DFT results

Crystal; System; Method; Remark; Result
Si(111) capped by a monolayer of H, one on each topmost Si; etch step (*Si)SiH3 + H2O(g) → *SiH + SiH3(OH)(g) (H2O breaking the last Si-Si back bond), simulation cell with a 1.15 nm² cross-section parallel to the surface; transition-state theory on r²SCAN+rVV10; this method missed its lab check on barriers; "log10 r (r in s⁻¹ per free site) from the gas phase at 1 Torr, 25 °C -19.3; log10 r (r in s⁻¹ per free site) from the gas phase at 1 Torr, 250 °C -10.0; log10 r (r in s⁻¹ per free site) from the gas phase at 1 Torr, 600 °C -5.0; common logarithm of the elementary-step rate constant in s⁻¹ at 25 °C, referenced to the adsorbed state -12.7"
single-silanol-terminated (101) surface of α-cristobalite SiO2 with a hydroxyl density of 4.9 nm⁻²; etch step (*CH2)SiF2(CH3) + HF(g) → *CH3 + SiF3(CH3)(g) (HF breaking the last Si-C back bond), computational cell spanning 1.63 nm² in the surface plane; transition-state theory on HSE06-D3(BJ)//r²SCAN+rVV10 with a CCSD(T) cluster correction; r2SCAN+rVV10 missed its lab check on barriers; "log₁₀ of the barrier-crossing rate (s⁻¹ per free site) from the gas phase at 25 °C and 1 Torr -22.9; log₁₀ of the barrier-crossing rate (s⁻¹ per free site) from the gas phase at 250 °C and 1 Torr -11.9; log₁₀ of the barrier-crossing rate (s⁻¹ per free site) from the gas phase at 600 °C and 1 Torr -6.0; decadic logarithm of the barrier-crossing rate constant in s⁻¹ from the adsorbed state at 25 °C -22.2; decadic logarithm of the barrier-crossing rate constant in s⁻¹ from the adsorbed state at 250 °C -7.3; decadic logarithm of the barrier-crossing rate constant in s⁻¹ from the adsorbed state at 600 °C 0.6"